polar orthorhombic HfO₂ (Pca2₁), pair made of a carbon atom occupying an oxygen lattice site and an oxygen-site vacancy, charge -1, spin 1/2, on the O site with 3 Hf at a mean 2.10 Å and the O site with 4 Hf at a mean 2.18 Å, about C1 symmetry, nucleus: O with 3 Hf at 2.06 to 2.16 Å, 2.09 Å from the atom with the most spin
functional: r2SCAN on HSE06 geometries
remark: this charge is never the stable one; the electron may be partly the host's own; in a test radical the isotropic part was over 25% off the all-electron value
¹⁷O isotropic hyperfine coupling constant: -11.6 MHz
axial component of the ¹⁷O hyperfine tensor, (A∥ − A_iso)/2: -3.09 MHz

alpha-quartz SiO₂ (P3₂21), pair made of a fluorine atom occupying an oxygen lattice site and the fluorine interstitial, charge -1, spin 1/2, about C1 symmetry, nucleus: O with 2 Si at 1.60 to 1.65 Å, 1.65 Å from the atom with the most spin
functional: r2SCAN on HSE06 geometries
remark: this charge is never the stable one; in a test radical the isotropic part was over 25% off the all-electron value
¹⁷O isotropic hyperfine coupling constant: -64.8 MHz
axial component of the ¹⁷O hyperfine tensor, (A∥ − A_iso)/2: -16.3 MHz

α-Al2O3 (R-3c), Si on Al's site next to a vacancy of Al, charge 0, spin 1, about C1 symmetry, nucleus: O with 4 Al at 1.85 to 2.08 Å, 2.3 Å from the atom with the most spin, mean of 2 alike
functional: DD-PBE0 on HSE06 geometries
¹⁷O isotropic hyperfine coupling constant: -17.2 MHz
axial component of the ¹⁷O hyperfine tensor, (A∥ − A_iso)/2: -10.6 MHz
¹⁷O quadrupolar coupling constant CQ: 3.28 MHz
net spin within the atom's Voronoi cell: 0.120 electrons

baddeleyite (ZrO₂), native zirconium interstitial, charge -1, spin 1/2, about C1 symmetry, nucleus: O with 5 Zr at 2.12 to 2.34 Å, 4.71 Å from the atom with the most spin
functional: r2SCAN on HSE06 geometries
remark: in a test radical the isotropic part was over 25% off the all-electron value
¹⁷O isotropic hyperfine coupling constant: -16.1 MHz
axial component of the ¹⁷O hyperfine tensor, (A∥ − A_iso)/2: -1.26 MHz

tetragonal HfSiO₄ (I4₁/amd), fluorine atom occupying an oxygen lattice site, charge 0, spin 1/2, about Cs symmetry, nucleus: O with 1 Si at 1.62 Å and 2 Hf at 2.10 to 2.30 Å, 1.62 Å from the atom with the most spin, mean of 2 alike
functional: HSE06
remark: this charge is never the stable one
¹⁷O isotropic hyperfine coupling constant: -38.8 MHz
axial component of the ¹⁷O hyperfine tensor, (A∥ − A_iso)/2: -8.44 MHz
net spin within the atom's Voronoi cell: 0.052 electrons
atomic s spin population ρs (PAW sphere): 0.004 electrons
p-orbital spin population in the atom's PAW sphere: 0.037 electrons

monoclinic ordered Hf₀.₅Zr₀.₅O₂ (Pc), pair made of an oxygen-site vacancy and a zirconium-site vacancy, polar orthorhombic phase, Hf and Zr in alternate (001) planes, charge -1, spin 1/2, on the O site with 1 Hf and 2 Zr at a mean 2.11 Å, about C1 symmetry, nucleus: O with 2 Hf at 2.09 Å, 1 O at 2.21 Å and 1 Zr at 2.73 Å, with the most spin
functional: DD-PBE0 on HSE06 geometries
remark: this charge is never the stable one
¹⁷O isotropic hyperfine coupling constant: -39.7 MHz
axial component of the ¹⁷O hyperfine tensor, (A∥ − A_iso)/2: -107 MHz
¹⁷O quadrupolar coupling constant CQ: -11.1 MHz
net spin within the atom's Voronoi cell: 0.686 electrons

β-Ga2O3 (C2/m), F on O's site next to a vacancy of Ga, charge -1, spin 1/2, on the Ga site with 4 O at a mean 1.84 Å and the O site with 3 Ga at a mean 1.91 Å, about Cs symmetry, nucleus: O with 2 Ga at 1.97 to 1.98 Å, with the most spin
functional: DD-PBE0 on HSE06 geometries
¹⁷O isotropic hyperfine coupling constant: -49.0 MHz
axial component of the ¹⁷O hyperfine tensor, (A∥ − A_iso)/2: -136 MHz
¹⁷O quadrupolar coupling constant CQ: -14.7 MHz
net spin within the atom's Voronoi cell: 0.936 electrons

bixbyite In2O3 (Ia-3), vacancy of In next to a vacancy of O, charge 0, spin 1/2, on the In site with 6 O at a mean 2.19 Å, about C1 symmetry, nucleus: O with 4 In at 2.18 to 2.24 Å, 2.66 Å from the atom with the most spin
functional: r2SCAN on HSE06 geometries
remark: this charge is never the stable one; in a test radical the isotropic part was over 25% off the all-electron value
¹⁷O isotropic hyperfine coupling constant: -15.7 MHz
axial component of the ¹⁷O hyperfine tensor, (A∥ − A_iso)/2: -14.7 MHz

rutile TiO₂ (P4₂/mnm), titanium-site vacancy, charge -3, spin 1/2, about C1 symmetry, nucleus: O with 2 Ti at 1.75 to 1.85 Å, 2.8 Å from the atom with the most spin
functional: r2SCAN on HSE06 geometries
remark: this charge is never the stable one; in a test radical the isotropic part was over 25% off the all-electron value
¹⁷O isotropic hyperfine coupling constant: -5.57 MHz
axial component of the ¹⁷O hyperfine tensor, (A∥ − A_iso)/2: -4.28 MHz